Computed values

- Ta3AlC2 MAX phase, phosphorus incorporated on the carbon sublattice, 1 in 16: r2SCAN meta-GGA cell length a 3.111 Å, lattice constant c 19.25 Å, average distance from the impurity site to the 6 nearest atoms 2.357 Å, ΔV_atom/V_atom 1.801 %
- Au7CuIn2Sb2 (space group C2/m), neutral copper self-interstitial, 24-atom cell, from the pure elements: HSE06 hybrid DFT (remark: doubtful: it includes the strain energy of another functional's geometry) energy of formation 0.04 eV
- Heusler MnCo2Si (space group Fm-3m), Cr substituting for Co, 1 in 16: DFT (PBEsol) (remark: doubtful) near-Fermi-level density of states (DOS, window half-width ≈ 0.4 eV) 0.390 states/eV per atom, spin polarization P close to the Fermi level 54.78 %, M_tot per cell 37 μB, largest single-site spin moment (m_max) 2.951 μB
- CaCuW2O8 (space group P-1), neutral missing oxygen atom (site 3 of 4), 36-atom cell: vdW-DF-C09 M_tot per cell 1 μB, largest single-site spin moment (m_max) 0.437 μB